{"compound": "Hg4CdS2Se3(1 0 0) surface", "space_group": "Imm2", "system": "8.5 Å film", "method": "r2SCAN+D3(BJ)", "remark": "doubtful: it includes the strain energy of another functional's geometry", "surface energy per unit area [J m⁻²]": 0.3}
{"compound": "ullmannite-type BiIrTe(0 0 1) surface", "system": "9.8 Å film", "method": "r2SCAN+SOC", "remark": "doubtful: it includes the strain energy of another functional's geometry", "surface energy per unit area [J m⁻²]": 0.9}
{"compound": "CuCo2Ru(1 0 0) surface", "space_group": "I-4m2", "system": "3.5 Å film", "method": "DFT (PBEsol)", "surface energy per unit area [J m⁻²]": 2.5}
{"compound": "AlCuNi2(1 0 0) surface", "space_group": "I4/mmm", "system": "5.6 Å film", "method": "DFT (PBEsol)", "surface energy per unit area [J m⁻²]": 2.3}
{"compound": "WPt5Zn4", "space_group": "P4/mmm", "system": "(101) surface, 8.3 Å film", "method": "HSE03", "remark": "doubtful: it includes the strain energy of another functional's geometry", "surface energy per unit area [J m⁻²]": 1.9}
{"compound": "InRu3Nb2(1 1 0) surface", "space_group": "P4/mmm", "system": "9.0 Å film", "method": "WC", "remark": "doubtful: it includes the strain energy of another functional's geometry", "surface energy per unit area [J m⁻²]": 1.9}
{"compound": "Sn2Au2CuAg(0 1 0) surface", "space_group": "Cmme", "system": "19.9 Å film", "method": "vdW-DF3-opt2", "remark": "doubtful: it includes the strain energy of another functional's geometry", "surface energy per unit area [J m⁻²]": 0.8}
{"compound": "V4C3(11-20) surface", "space_group": "R-3m", "system": "5.8 Å film", "method": "hybrid DFT (HSE06)", "remark": "doubtful: it includes the strain energy of another functional's geometry", "surface energy per unit area [J m⁻²]": 3.5}
{"compound": "In2Sn5", "space_group": "Immm", "system": "(100) surface, 5.0 Å film", "method": "DFT (PBEsol)", "remark": "doubtful: the cell's symmetry or starting geometry may have kept it from a lower structure", "surface energy per unit area [J m⁻²]": 0.4}
{"compound": "Pt5Co(10-10) surface", "space_group": "P-62m", "system": "16.4 Å film", "method": "MEAM (force field)", "surface energy per unit area [J m⁻²]": 2.3}
{"compound": "PtPd8Sn2", "space_group": "Immm", "system": "(001) surface, 11.8 Å film", "method": "HISS", "remark": "doubtful: it includes the strain energy of another functional's geometry", "surface energy per unit area [J m⁻²]": 1.5}
{"compound": "Ga3InN3As(0 1 0) surface", "space_group": "Cm", "system": "3.5 Å film", "method": "DFT (r2SCAN)", "surface energy per unit area [J m⁻²]": 0.4}
{"compound": "AuY5Se4(1 0 0) surface", "space_group": "I4/m", "system": "13.6 Å film", "method": "hybrid DFT (HSE06)", "remark": "doubtful: it includes the strain energy of another functional's geometry", "surface energy per unit area [J m⁻²]": 1.0}
{"compound": "La2HfZrPt2", "space_group": "Ibam", "system": "(001) surface, 4.7 Å film", "method": "r2SCAN+SOC", "remark": "doubtful: it includes the strain energy of another functional's geometry", "surface energy per unit area [J m⁻²]": 1.2}
{"compound": "Al8Mo3(1 0 0) surface", "space_group": "C2/m", "system": "4.5 Å film", "method": "DFT (PBEsol)", "surface energy per unit area [J m⁻²]": 2.2}
{"compound": "AuSrP(11-20) surface", "space_group": "P6_3/mmc", "system": "8.6 Å film", "method": "LAK", "remark": "doubtful: it includes the strain energy of another functional's geometry", "surface energy per unit area [J m⁻²]": 0.7}
{"compound": "Nb2ZrHfSi2(1 0 0) surface", "space_group": "I4mm", "system": "7.6 Å film", "method": "PET-OMAD-S (machine-learned potential)", "surface energy per unit area [J m⁻²]": 2.3}
{"compound": "AlGaTa4C2(11-20) surface", "space_group": "P-6m2", "system": "6.2 Å film", "method": "r2SCAN+D3(BJ)-ATM", "surface energy per unit area [J m⁻²]": 3.1}
{"compound": "AgTa8(1 0 0) surface", "space_group": "I4/mmm", "system": "9.6 Å film", "method": "PET-OMAD-S (machine-learned potential)", "surface energy per unit area [J m⁻²]": 3.0}
{"compound": "InCuAgHf(1 1 0) surface", "space_group": "F-43m", "system": "13.8 Å film", "method": "hybrid DFT (HSE06)", "remark": "doubtful: it includes the strain energy of another functional's geometry", "surface energy per unit area [J m⁻²]": 1.3}
{"compound": "ordered Ta0.5Nb1.5C(1 0 0) surface", "space_group": "Pmn2_1", "system": "9.2 Å film", "method": "SG4", "remark": "doubtful: it includes the strain energy of another functional's geometry", "surface energy per unit area [J m⁻²]": 3.6}
{"compound": "TaRu2In", "space_group": "Fm-3m", "system": "(110) surface, 4.5 Å film", "method": "PET-OMAD-S (machine-learned potential)", "surface energy per unit area [J m⁻²]": 2.0}
{"compound": "Al8Cu2Co(0 0 1) surface", "space_group": "C2/m", "system": "14.9 Å film", "method": "DFT (PBEsol)", "surface energy per unit area [J m⁻²]": 1.3}
{"compound": "Cr2SbTe6(11-20) surface", "space_group": "P-31m", "system": "10.5 Å film", "method": "MACE-MPA-0 (machine-learned potential)", "remark": "not the ground state", "surface energy per unit area [J m⁻²]": 0.4}